[r2SCAN + a wind-force scattering model] wolfram (Im-3m), vacancy-mediated jump of one In solute atom into an adjacent vacant W site, d = 2.74 Å, Δ(x, y, z) = (0.5, 0.5, 0.5) in fractional coordinates (remark: this method missed its lab check; the calculated sign isn't robust; its sign is often wrong in transition metals): electromigration wind-force coefficient K, Z*_wind × ρ, with j parallel to the jump vector (negative = force in the direction of electron flow) = 16 μΩ cm